trigonal Sr$_3$ScNb$_2$O$_9$ in #164 by r2SCAN => B$_0$ 173 GPa
LaAu2Ge in P63/mmc by r2SCAN => Bader partial charge averaged over La sites 1.72 e, Bader partial charge averaged over Au sites -0.83 e, Bader partial charge averaged over Ge sites -0.06 e
monoclinic K$_2$CdP$_2$O$_6$ in #12 by HSE06 => calculated energy band gap 5.20 eV
C9H11ClCu2O10 in Cmcm by r²SCAN+rVV10 => 2p orbital population per O atom (occupied states) 4.8, DOS-weighted average of E − E$_{VBM}$ over occupied O 2p states -4.28 eV, 3p orbital population per Cl atom (occupied states) 5.6, DOS-weighted average of E − E$_{VBM}$ over occupied Cl 3p states -2.12 eV
rhombohedral BiMnSe$_2$ in #166 by r²SCAN+rVV10 => Bi 6s projected DOS at the Fermi level (states/eV per Bi atom) 0.030, Bi 6p projected DOS at the Fermi level (states/eV per Bi atom) 0.47, Mn 3d projected DOS at the Fermi level (states/eV per Mn atom) 0.33, Se 4p projected DOS at the Fermi level (states/eV per Se atom) 0.39
La6GeAs2S3 in C2/m by r²SCAN+rVV10 => D(E$_F$) 0.32 per eV per atom
orthorhombic SrCaAuSi$_3$ in #69 by r2SCAN => average volume per atom 22.5 Å^3/atom
Cs3MoCl6 in P-31c by r²SCAN+U+rVV10 => mean atoms-in-molecules (AIM) basin volume for Cs 38.8 Å3, mean atoms-in-molecules (AIM) basin volume for Mo 14.2 Å3, mean atoms-in-molecules (AIM) basin volume for Cl 34.1 Å3
monoclinic Tl$_2$ErBiS$_4$ in #10 by r²SCAN+rVV10 => Bader partial charge averaged over Tl sites 0.61 e, Bader partial charge averaged over Er sites 1.96 e, Bader partial charge averaged over Bi sites 1.37 e, Bader partial charge averaged over S sites -1.14 e
rhombohedral PdAuSe$_2$ in #166 by r2SCAN => E$_f$ -0.17 eV atom⁻¹
tetragonal RbMnBr$_2$F in #123 by HSE06 => largest magnitude of the magnetisation integrated over one Mn-centred atomic sphere 4.12 μB
monoclinic Ba$_2$P$_6$O$_{17}$ in #4 by r2SCAN => C44 14.1 GPa, C55 22.8 GPa, C66 19.3 GPa, C15 -5.8 GPa, C25 -3.1 GPa, C35 0.5 GPa